First-principles data

amorphous InGaZnO4 of low density (5.24 g/cm³), O atom (bonded to 1 In, 1 Ga and 1 Zn at 1.82 to 2.05 Å) (the lower in coupling of 2 such), defect-free, quenched sample 5 by LAK on r²SCAN geometries (remark: such values missed their lab check; a learned potential made the glass; the sign means little, as η is near 1) → ¹⁷O C_Q -3.91 MHz
amorphous indium gallium zinc oxide with an atomic ratio of In:Ga:Zn = 2:1:1, O atom (bonded to 2 In and 1 Ga; 3.27 Å from the defect) at interstitial H (charge -1; as a hydroxyl; nearest metals Ga at 2.4 Å, Zn at 2.5 Å, In at 2.6 Å, Zn at 2.7 Å and Ga at 3.1 Å) by HSE06 on r²SCAN geometries (remark: such values missed their lab check; a learned potential made the glass; metals trap two of the electrons, and in HSE06 such forms are almost never as stable as charge +1; includes a lasting rearrangement of the glass) → ¹⁷O C_Q 4.86 MHz
amorphous indium gallium zinc oxide with an atomic ratio of In:Ga:Zn = 5:1:3, O atom (bonded to 2 In and 2 Zn; 2.61 Å from the defect) at interstitial H (charge -1; as H on metal; nearest metals In at 1.8 Å, Zn at 1.9 Å, In at 2.7 Å, Zn at 2.8 Å and Zn at 3.6 Å) by LAK on r²SCAN geometries (remark: such values missed their lab check; a learned potential made the glass; usually not the lowest form at this charge) → ¹⁷O C_Q 2.44 MHz
amorphous indium gallium zinc oxide with an atomic ratio of In:Ga:Zn = 5:1:6, O atom (bonded to 1 In and 2 Zn at 1.89 to 2.03 Å), no defects, quench #4 by LAK on r²SCAN geometries (remark: such values missed their lab check; a learned potential made the glass) → ¹⁷O C_Q 4.19 MHz